Calculated properties

formula; system; method; Z*(Ba), mean [e]; Z*(Zr), mean [e]; Z*(W), mean [e]; Z*(O), mean [e]
ZrO2:Ba,W (3.12 and 3.12 cat%, respectively) in the monoclinic P21/c phase; 0 GPa, Zr30BaWO64 quasirandom supercell, single configuration; r2SCAN+rVV10; 2.90; 5.33; 6.87; -2.65